Simulation summary

| Formula | Space group | System | Theory | Remark | Calculated E_gap [eV] | expt. |
|---|---|---|---|---|---|---|
| Tl3InZr2O10 | P2_1/m | start: r²SCAN | GW (G0W0 from r²SCAN) | - | 1.8 | - |
| ZnBe3Te4 | I-42m | - | DD-r²SCANH with spin-orbit coupling | - | 2.7 | - |
| KAg3Zn2Cl8 | P2_1/m | - | r²SCAN | - | 2.9 | - |
| Li2TiS3 | C2/m | - | r²SCAN+rVV10 | - | 1.0 | - |
| Ba4SnO6 | R-3c | - | HSEsol | - | 4.2 | - |
| CaY2O2 | I4/mmm | - | r²SCAN | - | 0.0 | - |
| GdHf16V(CN2)9N18 | Cm | - | HSE | - | 1.4 | - |
| SrSnAs2 | C2/c | - | r²SCANh | - | 1.4 | - |
| Sc7Pd39BeAlSn8 | Imm2 | - | r²SCAN | - | 0.0 | - |
| Al3SbTe3 | Pmn2_1 | - | r²SCAN+rVV10 | - | 1.4 | - |
| Gd9BiO15 | P-1 | - | HSE | - | 4.6 | - |
| Hf5Ti17Sb2O48 | P1 | - | HSE | - | 2.0 | - |
| Ta3SnC2S2 | R-3m | - | r²SCAN | - | 0.0 | - |
| PbHfO4 | Cmmm | - | HSE | - | 2.5 | - |
| Pb2HfO4 | P42/mbc | - | HSE | - | 3.3 | - |
| Cs2ZrTi3O9 | P6_3/m | - | HSE | - | 5.7 | - |
| CaBi7V8O32 | P1 | - | r²SCAN | - | 0.4 | - |
| Na5WSbSe8 | P-4 | - | HSE | - | 2.0 | - |
| BiTeO4 | Cc | - | DD-RSH-CAM with spin-orbit coupling | - | 4.4 | - |
| LiTlAgInSe4 | I-4 | - | DD-r²SCANH with spin-orbit coupling | - | 1.3 | - |
| In2BiTe | R-3m | - | r²SCAN+rVV10 | - | 0.0 | - |
| Zn2ZrTiN4 | P3m1 | - | HSEsol | - | 2.5 | - |
| ThO(CO3) | P-62c | - | HSE | - | 6.2 | - |
| YZr12C8O8 | R-3m | - | r²SCAN | - | 0.0 | - |
| TbCuS2 | P2_1/c | - | HSE | 4f levels left out | 2.2 | - |
| La3Ga14Pb2 | I4/mmm | - | r²SCAN | - | 0.0 | - |
| In6Se7 | P2_1/m | - | HSE | - | 0.3 | band gap 0.34 eV (monoclinic, In6Te7 type, indirect) |
| galena (PbS) | Fm-3m | - | HSE | - | 0.8 | band gap 0.42 eV (300 K) |
| Hg3O2F2 | P4_2/mbc | - | r²SCAN | - | 1.7 | - |
| NaLiV2Mo2O12 | C2/m | - | r²SCAN+rVV10 | - | 0.0 | - |
| Ba2(BO3)Br | P-3m1 | - | HSE | - | 4.9 | - |
| SiB6CP6 | R3m | - | r²SCAN+rVV10 | - | 0.0 | - |